Simulation summary

| Formula | Symmetry | Case | Theory | Remark | Result |
|---|---|---|---|---|---|
| triclinic La6Ge3I5 | P-1, No. 2 | chlorine incorporated on the iodine sublattice (site 2 of 3), 1 out of 10 | r²SCAN | - | density of states within about 0.4 eV of the Fermi level 0.248 states/eV per atom |
| tetragonal ZrTi6N7 | I4/mmm, No. 139 | - | r²SCAN | - | density of states within about 0.4 eV of the Fermi level 0.415 states/eV per atom |
| LaY2Ga6 | P-31m | neutral Ga vacancy, 27-atom cell | LDA | - | density of states within about 0.4 eV of the Fermi level 0.550 states/eV per atom |
| HfW2RuO8 | Cmm2 | - | OFR2 | - | density of states within about 0.4 eV of the Fermi level 0.338 states/eV per atom |
| trigonal Zr5Te6 | P-3m1, No. 164 | magnesium incorporated on the zirconium sublattice (site 1 of 4), 1 out of 15 | r²SCAN | - | density of states within about 0.4 eV of the Fermi level 0.635 states/eV per atom |
| orthorhombic SrAg2Al5 | Immm, No. 71 | neutral aluminum vacancy (2-fold site), 32-atom supercell | r2SCAN+SOC | - | density of states within about 0.4 eV of the Fermi level 0.283 states/eV per atom |
| Nb2VWC3 | R3m | - | r2SCAN+SOC | - | density of states within about 0.4 eV of the Fermi level 0.389 states/eV per atom |
| Ca2Ir2Al3 | C2/m | neutral Ca-on-Al antisite (next to 2 Al and 4 Ir), 28-atom cell | r²SCAN | - | density of states within about 0.4 eV of the Fermi level 0.453 states/eV per atom |
| famatinite Cu3SbS4 | I-42m | Bi substituting for S, 1 in 16 | r²SCAN | - | density of states within about 0.4 eV of the Fermi level 0.319 states/eV per atom |
| monoclinic MoAs2 | C2/m, No. 12 | aluminum incorporated on the molybdenum sublattice, 1 out of 12 | PBEsol | - | density of states within about 0.4 eV of the Fermi level 0.406 states/eV per atom |
| orthorhombic TaIrCu2Ni2 | Imm2, No. 44 | - | LDA | - | density of states within about 0.4 eV of the Fermi level 0.741 states/eV per atom |
| hexagonal HfPo | P6_3/mmc, No. 194 | neutral polonium vacancy, 36-atom supercell | r²SCAN | - | density of states within about 0.4 eV of the Fermi level 0.589 states/eV per atom |
| tetragonal Hf2PtAl2 | P4/mbm, No. 127 | - | OFR2 | - | density of states within about 0.4 eV of the Fermi level 0.399 states/eV per atom |
| tetragonal Ta4Pt | I4/m, No. 87 | - | LDA | - | density of states within about 0.4 eV of the Fermi level 0.772 states/eV per atom |
| tetragonal Sr3Mg2 | P4/mbm, No. 127 | barium incorporated on the strontium sublattice (4-fold site), 1 out of 18 | r²SCAN | - | density of states within about 0.4 eV of the Fermi level 0.970 states/eV per atom |
| rhombohedral PbRu2ZrO6 | R3, No. 146 | neutral zirconium vacancy, 40-atom supercell | HSE06 | - | density of states within about 0.4 eV of the Fermi level 0.093 states/eV per atom; spin polarisation near the Fermi level -95.62 %; net spin moment of the cell 12 μB; largest spin moment on one atom 1.229 μB |
| cubic MgY3N | Pm-3m, No. 221 | neutral oxygen interstitial, 40-atom supercell | HSE06 | - | density of states within about 0.4 eV of the Fermi level 0.583 states/eV per atom |
| monoclinic Zr8C3N5 | Cm, No. 8 | neutral zirconium vacancy (site 3 of 8), 48-atom supercell | HSE06 | - | density of states within about 0.4 eV of the Fermi level 0.180 states/eV per atom |
| tetragonal Ba2MgAl7 | P-4m2, No. 115 | lead incorporated on the magnesium sublattice, 1 out of 4 | r²SCAN | - | density of states within about 0.4 eV of the Fermi level 0.266 states/eV per atom |
| tetragonal NbW2Mo5 | I4/mmm, No. 139 | - | r2SCAN+D3(BJ) | - | density of states within about 0.4 eV of the Fermi level 0.463 states/eV per atom |
| cubic TaMoFe4 | F-43m, No. 216 | tungsten incorporated on the molybdenum sublattice, 1 out of 4 | PBEsol | - | density of states within about 0.4 eV of the Fermi level 1.388 states/eV per atom; spin polarisation near the Fermi level 2.70 %; net spin moment of the cell 15.18 μB; largest spin moment on one atom 1.051 μB |
| monoclinic Eu2GeSe4 | P2_1, No. 4 | lanthanum incorporated on the europium sublattice (site 1 of 2), 1 out of 8 | r²SCAN | - | density of states within about 0.4 eV of the Fermi level 1.666 states/eV per atom; spin polarisation near the Fermi level 98.18 %; net spin moment of the cell 48 μB; largest spin moment on one atom 6.903 μB |
| trigonal Si3CGe2 | P3m1, No. 156 | tin incorporated on the germanium sublattice (site 1 of 2), 1 out of 8 | GFN1-xTB (tight binding) | - | density of states within about 0.4 eV of the Fermi level 0.155 states/eV per atom |
| W4Mn3Cr5Ge2Si2 | Fmm2 | - | HSE06 | - | density of states within about 0.4 eV of the Fermi level 0.366 states/eV per atom; spin polarisation near the Fermi level 10.30 %; largest spin moment on one atom 3.481 μB |
| ScRu2RhGa4 | R-3m | Ge substituting for Ga (next to 6 Ga, 3 Rh, 4 Ru and 1 Sc), 1 in 16 | r²SCAN | - | density of states within about 0.4 eV of the Fermi level 0.311 states/eV per atom |
| orthorhombic LaPt3Al2 | Cmcm, No. 63 | neutral interstitial lanthanum, 24-atom supercell | optB88-vdW | - | density of states within about 0.4 eV of the Fermi level 0.442 states/eV per atom |
| NiSn4 | Ccce | - | BEEF-vdW | - | density of states within about 0.4 eV of the Fermi level 0.452 states/eV per atom |
| AlB2-type YB2 | - | - | PBEsol | - | density of states within about 0.4 eV of the Fermi level 0.353 states/eV per atom |
| TiAg2Al9 | P4/mmm | Zn substituting for Ag, 1 in 8 | optB88-vdW | - | density of states within about 0.4 eV of the Fermi level 0.403 states/eV per atom |
| trigonal NbSn4S6Se4 | P3m1, No. 156 | tellurium incorporated on the selenium sublattice (site 3 of 4), 1 out of 12 | HISS | doubtful: the cells may differ in a second way, such as a distortion that only some of them made, so their differences needn't come from the stated change | density of states within about 0.4 eV of the Fermi level 0.122 states/eV per atom |
| In11SnSe12 | Cm | - | HSE06 | - | density of states within about 0.4 eV of the Fermi level 0.142 states/eV per atom |
| hexagonal Ni2AgIn | P-6m2, No. 187 | magnesium incorporated on the indium sublattice (9-fold site), 1 out of 9 | HISS | - | density of states within about 0.4 eV of the Fermi level 0.393 states/eV per atom |